Calculated properties

Within DFT-PBEsol, WMoRu6 (space group P-3m1) (remark: without LO-TO splitting) is found to have a highest zone-center phonon frequency of 260 cm⁻¹.

Within DFT (LDA), FeNiTe (space group P-3m1) (remark: without LO-TO splitting) is found to have a highest zone-center phonon frequency of 276 cm⁻¹.

the tantalum niobium germanide Ta$_{2}$NbGe$_{2}$ (space group P4/mbm) was studied in SevenNet-0 (machine-learned potential) (remark: without LO-TO splitting), where its highest zone-center phonon frequency equals 229 cm⁻¹.

Sc$_{3}$HfC$_{2}$S$_{2}$ (space group P3m1) was studied in DFT-PBEsol (remark: without LO-TO splitting), where its highest zone-center phonon frequency equals 561 cm⁻¹.

Within SevenNet-l3i5 (machine-learned potential), intermetallic VW$_{3}$Cr$_{4}$ (space group P4/mmm) (remark: without LO-TO splitting) is found to have a highest zone-center phonon frequency of 298 cm⁻¹.

Within DFT-PBEsol, Sr$_{2}$GeNAs (space group P2$_{1}$/m) (remark: without LO-TO splitting) is found to have a highest zone-center phonon frequency of 643 cm⁻¹.

Within DFT (LDA), intermetallic InNiBi (space group F-43m) (remark: without LO-TO splitting) is found to have a highest zone-center phonon frequency of 149 cm⁻¹.

Within PET-OMat-S (machine-learned potential), intermetallic Pd$_{5}$Au (space group C2/m) (remark: without LO-TO splitting) is found to have a highest zone-center phonon frequency of 202 cm⁻¹.

Within DFT-PBEsol, Ge$_{5}$Si (space group C2/m) (remark: without LO-TO splitting) is found to have a highest zone-center phonon frequency of 388 cm⁻¹.

intermetallic Ir$_{3}$Ni (space group P4/mmm) was studied in PET-OMat-S (machine-learned potential) (remark: without LO-TO splitting), where its highest zone-center phonon frequency equals 243 cm⁻¹.

intermetallic AgCuNiSn (space group Ama2) was studied in DFT-PBEsol (remark: without LO-TO splitting), where its highest zone-center phonon frequency equals 222 cm⁻¹.

Within rVV10, Li2HOCl (space group P4mm) (remark: without LO-TO splitting) is found to have a highest zone-center phonon frequency of 3628 cm⁻¹.